Computed values

diamond cubic Si (Fd-3m), S_{Si}-C_{Si} associate, charge +1, spin 1/2, about C3v symmetry, nucleus: Si with 4 Si at 2.34 to 2.41 Å, 3.75 Å from the atom with the most spin, mean of 6 alike by PBEsol on HSE06 geometries (remark: sensitive to the k-mesh; the isotropic part lacks core polarization) -> ²⁹Si Fermi contact term -5.87 MHz, anisotropic ²⁹Si hyperfine constant b (A∥ = a + 2b) -1.11 MHz